Computed values

We ran RPBE//rev-vdW-DF2 on the SiH2I2* → SiH2I* + I* step on Si-terminated CoSi2(111) at an N,N'-diisopropylacetamidinate (iPr-amd) precoverage of 1.3 nm⁻² (1.49 nm² cell, iPr-amd: N,N'-diisopropylacetamidinate) and found that its reverse activation barrier from the separately adsorbed products is 1.64 eV and its apparent activation energy relative to the gas-phase reactant is 1.83 eV.
We ran HSE06 on near-interface H interstitial in Al2O3/Si(001) (0.5 Å into the amorphous Al2O3 from interface 1, the upper (001) face of Si against Al2O3, bonded to 1 O at charge +1, bonded to 1 Al at charge -1) (remark: one site in one model; one charge is only metastable; its rebonding leaves an atom further out short of a bond; its depth differs with its charge; this method missed its lab check) and found that its (+1/0) charge transition level above the Si VBM is 1.14 eV, its trap depth below the Si conduction band, +1/0 transition is -0.01 eV, its (+1/0) charge transition level above the a-Al2O3 VBM is 3.37 eV and its (+1/0) charge transition level below the CBM of amorphous Al2O3 is 2.07 eV.